the first intermediate in the aqueous cleavage of the Si-Si bond of SiH2(OH)-Si(OH)3 (a cluster model of silicon) by HF2⁻, 3 further explicit waters, etchant at 1 mol/L, associative path; at this point: adduct by ωB97M-V/SMD//B3LYP-D4 => bond order (Wiberg) of the Si–Si linkage to the departing fragment 0.85, IAO net charge q(Si) of the central atom 0.75 e, IAO charge on the leaving Si 1.52 e, bond order (Wiberg) of the new Si–F linkage 0.46
porous organosilicate glass (SiCOH) with a CH3:Si ratio of 2:3 (Si27C18O45H54 model), reaction Si-O + H2 → Si-H + H-O of one molecule with one Si-O bond, at one 1.63 Å bond picked as typical, with the attacked Si bonded to 3 O and 1 C, and the leaving O to 2 Si at an angle of 133° to the bond by r2SCAN+rVV10 (remark: this method missed its lab check on reaction energies; the glass is a bond-switching model) => free energy change of the reaction at 25 °C with every gaseous species at 1 bar 1.81 eV, free energy change of the reaction at 400 °C with every gaseous species at 1 bar 2.28 eV, free energy change of the reaction at 900 °C with every gaseous species at 1 bar 2.91 eV
gaseous BCl2(NHtBu), name: (tert-butylamino)dichloroborane by B2GP-PLYP-D3(BJ)//ωB97X-D3(BJ) (remark: not checked against measurements) => adiabatic ionisation energy 9.32 eV
filled beta-Mn-type Re2Mo3C, r2SCAN structure by HSE06 + Boltzmann transport with a constant mean free path (remark: not checked against measurements) => transverse ordinary magnetoresistance Δρ/ρ_0 (three-axis mean, B × mean free path = 100 T·nm) 3.9 %, transverse ordinary magnetoresistance Δρ/ρ_0 (three-axis mean, B × mean free path = 1000 T·nm) 77 %, orbital LMR at B × MFP = 100 T nm (mean of three axes) 2.7 %, orbital LMR at B × MFP = 1000 T nm (mean of three axes) 35 %
hexagonal gallium mononitride, aluminum-nitrogen pair (Al_Ga–N_i), charge 0, spin 1/2, about C1 symmetry, nucleus: Ga with 4 N at 1.91 to 1.95 Å, 2.49 Å from the atom with the most spin by PBEsol on HSE06 geometries (remark: the isotropic part lacks core polarization) => gallium-69 contact hyperfine constant 197 MHz, anisotropic part (A∥ − a_iso)/2 of the ⁶⁹Ga hyperfine interaction 21.0 MHz
clean Ru(0001) surface, reaction RuCpEt(CO)2 → C9H9O2Ru* + H* (by C-H scission; RuCpEt(CO)2 = dicarbonyl(cyclopentadienyl)(ethyl)ruthenium) at a full inhibitor layer of acetic acid (bound by AcOH → C2H3O2* + ½ H2; 7.6 per nm²), less one molecule per cell,, 1.57 nm² cell, gas at 10 Pa by transition-state theory on optB88-vdW//r2SCAN+rVV10 (remark: not checked against measurements; a by-product's leaving isn't counted; a product has no bond to the surface, and might desorb; assumes that the H is carried off; other bonds change too; with estimated vibrations) => log10 of the net rate per site in s⁻¹ at 150 °C, for this reaction in the absence of competing ones -9.6, log10 of the net rate per site in s⁻¹ at 250 °C, for this reaction in the absence of competing ones -8.4, log10 of the net rate per site in s⁻¹ at 350 °C, for this reaction in the absence of competing ones -7.5
antipolar Pbca phase of HfO2 with Al substituted on 6.25% of the cation sites and 1.56% of the O sites vacant for charge compensation, clamped to the polar phase's (001) plane at -2% biaxial strain, in its own lowest orientation, one quasi-random Hf30Al2O63 cell by r2SCAN+rVV10 (remark: not checked against measurements) => shortest pseudocubic lattice parameter 4.898 Å, b_pc (a_pc ≤ b_pc ≤ c_pc) 5.118 Å, longest pseudocubic axis 5.193 Å
HF-covered hydroxylated monoclinic HfO2(-111) (terminal OH 2.3 nm⁻², bridging OH 2.3 nm⁻², HF 1.5 nm⁻²), removal of one surface atom as H2O(g), 1.31 nm² cell by HSE06//r2SCAN+rVV10 (remark: not checked against measurements; an upper bound) => ΔE_rem (minimum over sites found, any ligands supplied by the surface) 0.98 eV
amorphous In-Ga-O with In:Ga = 3:1, In atom (bonded to 6 O and 1 H; to 6 O without the defect; 2.00 Å from the defect) at interstitial H (charge -1; as H on metal; nearest metals In at 1.8 Å, In at 2.0 Å, Ga at 2.8 Å, In at 3.0 Å and Ga at 3.1 Å) by LAK on r2SCAN geometries (remark: such values missed their lab check, which had only other elements; a learned potential made the glass; usually not the lowest form at this charge) => ¹¹⁵In nuclear quadrupole coupling constant (C_Q) -247 MHz
clean Co(0001) surface, reaction Ru(dmbd)(CO)3 → Ru(dmbd)(CO)2* + CO* (Ru(dmbd)(CO)3 = tricarbonyl(2,3-dimethylbutadiene)ruthenium), 0.84 nm² cell by RPBE//r2SCAN+rVV10 (remark: r2SCAN+rVV10 missed its lab check on barriers) => surface reaction barrier starting from the adsorbed state -0.05 eV, apparent activation energy relative to the separated reactants 0.02 eV
a parallel bilayer of GaSe-type AlTe on InSe in AbbA BccB stacking, sites lettered from the bottom, anions in capitals, strained to a common lattice by HSE06 on r2SCAN+rVV10 geometries (remark: not checked against measurements) => calculated energy band gap 1.66 eV
bare RuAl(110), Ga atom (in C2H5Ga; bonded to C, and to 2 Ru and 2 Al of the surface) of reacted GaEt3 (split into C2H5Ga (on Al and Ru) and 2 × C2H5 (on Ru)), coverage 1.00 per nm² by r2SCAN+rVV10 (remark: other products may be lower) => internuclear distance of the gallium-carbon bond 1.98 Å, shortest Ga(adsorbate)–Ru(surface) bond length 2.44 Å, d_max(Ga–Ru) to the surface 2.46 Å, shortest Ga(adsorbate)–Al(surface) bond length 2.81 Å, d_max(Ga–Al) to the surface 2.82 Å, z coordinate relative to the highest non-hydrogen atom of the slab without adsorbate 1.9 Å
C (Fd-3m), N on C's site next to O on C's site, charge +1, atom: C with 1 O at 1.51 Å and 3 C at 1.51 to 1.54 Å, 1.5 Å from the defect by PBEsol ΔSCF on r2SCAN geometries (remark: such values missed their lab check) => C 1s binding energy shift with respect to the pristine bulk 2.63 eV
Si–F cleavage through H3PO4-assisted water attack on Si(OH)3-F in aqueous solution, 3 further explicit waters, etchant at 1 mol/L, associative path by B3LYP-D4/C-PCM (remark: this method missed its lab check) => free energy rise between the two structures that determine the ωB97M-V barrier (25 °C) 65.4 kJ mol⁻¹
one palladium atom on an unsupported, defect-free monolayer of 1T-HfSe2, where it lands by r2SCAN+rVV10 => atoms-in-molecules (AIM) charge on Pd -0.15 e, Pd magnetic moment (Hirshfeld) 0.00 μB, total magnetisation 0 μB, d_min(Pd–Se) 2.44 Å, d_min(Pd–Hf) 2.90 Å
gaseous MoF2Cl4, name: tetrachlorodifluoromolybdenum by B2GP-PLYP-D3(BJ)//ωB97X-D3(BJ) (remark: not checked against measurements; spin-contaminated) => vertical ionization potential 11.42 eV
the gas-phase dissociative ionization e⁻ + SnH2(C2H4) → SnH(C2H4) + H⁺ + 2 e⁻ by r2SCAN-D4//ωB97X-D3(BJ) (remark: not checked against measurements) => E_th (thermochemical, 0 K) 16.08 eV
gaseous NiCl(AsH3), name: (arsine)chloronickel by ωB97M-V//ωB97X-D3(BJ) (remark: not checked against measurements) => adiabatic ionisation energy 8.25 eV
single Ga atom on freestanding monolayer h-BN with one N vacancy by rev-vdW-DF2 on r2SCAN+rVV10 geometries (remark: not checked against measurements) => out-of-plane diffusion barrier across the sheet from the top side, from the landing site 3.50 eV, bottom-to-top penetration barrier (E_b) from the as-landed adsorbed state 3.51 eV
BH2Cl* on Ir(111) by rev-vdW-DF2 => smallest bond length between B of the adsorbate and Ir of the surface 2.15 Å, smallest bond length between H of the adsorbate and Ir of the surface 1.66 Å, smallest bond length between Cl of the adsorbate and Ir of the surface 2.44 Å, r_max(B–H), adsorbate-internal bonds 1.52 Å, intramolecular B–Cl bond length of the adsorbed species 1.94 Å
gas-phase reaction ZnH(NEtMe) → Zn + HNEtMe by CCSD(T)//PBE0-D3(BJ) (remark: not checked against measurements) => ΔH_298K for the reaction 14.3 kJ mol⁻¹
interfacial H in the Ir(111)/N-TaN(0001) coincidence interface (N-terminated TaN, WC structure type), most stable interstitial site, one solute atom per 1.02 nm², matched at 16:13 surface cells, rotated by 13.9°, TaN strained by 2.7% and 2.7% by DFT (r2SCAN) (remark: not checked against measurements; an idealized interface, with no sites tried inside the TaN) => ΔE_seg from a bulk Ir interstitial site (negative = attractive) -1.24 eV
amorphous InGaZnO4 of low density (4.75 g/cm³), O atom (bonded to 1 In, 1 Ga and 1 Zn; 3.71 Å from the defect) at an O vacancy (charge +2; the missing O was bonded to 2 In and 1 Ga; nearest metals Ga at 1.7 Å, In at 2.5 Å, In at 2.7 Å, Zn at 3.1 Å and In at 3.4 Å) by DFT (r2SCAN) (remark: such values missed their lab check; a learned potential made the glass) => C_Q(¹⁷O) 6.16 MHz, quadrupole asymmetry parameter η 0.65
gaseous H2, name: hydrogen by ωB97M-V without VV10//ωB97X-D3(BJ) => dipole moment μ 0.00 D
Ge-doped rocksalt AlN with Ge on 6.25% of cation sites and charge-compensating cation vacancies on 2.08%, stress-free, one quasi-random Al44Ge3N48 cell by r2SCAN+rVV10 => Bader charge of Al (average) 2.54 e, Bader charge of Ge (average) 2.21 e, Bader charge of N (average) -2.47 e
cyclo[CCCHCHCH] adsorbed on Si-terminated C49-TiSi2(021) (axes a < c < b) by rev-vdW-DF2 => Bader charge on the adsorbate (net) -2.21 e, change in work function due to adsorption of one adsorbate per 1.36 nm² -0.46 eV, highest harmonic vibrational frequency of the adsorbate 3126 cm-1
(100) surface of Si0.5Ge0.5 in the 2×1 reconstruction with one H at each end of every dimer, etch step (*Si)2(*SiH)Ge(OH) + H2O(g) + H2O(g) → (*Si)(*SiH)Ge(OH)2 + *SiH + H2O(g) (H2O breaking the Ge-Si back bond, with a second H2O as the proton's relay), at the Ge that starts bonded to O at 1.81, Si at 2.40, Si at 2.41 and Si at 2.46 Å, whose 2.41 Å bond breaks, 1.22 nm² cell by transition-state theory on HSE06-D3(BJ)//r2SCAN+rVV10 (remark: r2SCAN+rVV10 missed its lab check on barriers; one random arrangement of the alloy) => decadic logarithm of the barrier-crossing rate constant in s⁻¹ from the adsorbed state at 25 °C -22.5, decadic logarithm of the barrier-crossing rate constant in s⁻¹ from the adsorbed state at 250 °C -8.0, decadic logarithm of the barrier-crossing rate constant in s⁻¹ from the adsorbed state at 600 °C -0.2
reaction 2 TiAl(s) + TiCl4(g) → TiAl2(s) + 2 TiCl2(s) by r2SCAN+rVV10//rev-vdW-DF2 (remark: this method missed its lab check, putting depositions too far uphill) => ΔE_rxn (electronic) -1.97 eV, Gibbs reaction energy at 200 °C, all gases at 1 bar each -0.75 eV, Gibbs reaction energy at 300 °C, all gases at 1 bar each -0.51 eV, Gibbs reaction energy at 400 °C, all gases at 1 bar each -0.28 eV
Zn on Ga's site in free-standing monolayer GaS by rev-vdW-DF2 (remark: not checked against measurements) => formation energy when neutral (from hcp Zn and solid Ga) 0.93 eV
amorphous Ga-Zn-O with Ga:Zn = 1:1, O vacancy holding one H (charge 0; as H on metal; the missing O was bonded to 1 Ga and 3 Zn; nearest metals Zn at 1.7 Å, Zn at 2.0 Å, Ga at 2.2 Å, Zn at 2.3 Å and Ga at 3.3 Å) by LAK on r2SCAN geometries (remark: not checked against measurements; a learned potential made the glass; this form is never the stable one in HSE06) => second-moment width √M_2 of the full In, Ga and H ESR hyperfine envelope 86.4 mT, second-moment width √M_2 of the full In, Ga and H ESR hyperfine envelope omitting the nucleus with the largest share of M_2 0.8 mT, fractional spin participation ratio in a supercell of approximately 160 atoms 0.038
HfO2/SiO2 bilayer on Si(110), Si dangling bond (backed by three Si, a centre of the Pb family) near the interface, 0.7 Å into the Si from interface 1, the upper (110) face of Si against SiO2, total charge 0, reaction: Si• + H2 → Si-H + H by RPBE (remark: one path at one site in one model; the end was held apart, and is no minimum; a doubtful saddle; no saddle lies above both ends; the same calculation in HSE06 missed its lab check) => reverse barrier 0.00 eV
GeAsSe (No. 52), interstitial tungsten atom (W_i) by r2SCAN+rVV10 (remark: this charge state isn't settled) => nearest-neighbor W-Se distance (charge state -3) 2.33 Å